Simulation summary

crystal & case & functional & remark & lattice constant a [angstrom] & electrostatic potential jump from the vacuum below to the vacuum above [mV] & out-of-plane 2D polarization (positive upward) [pC/m] \\
\hline
a stack of MoSe2, WSe2 and WSe2 (bottom to top) in AbA BcB AbA stacking & sites lettered from the bottom, anions in capitals, strained to a common lattice & LDA & not checked against measurements & 3.250 & 43.7 & 0.387 \\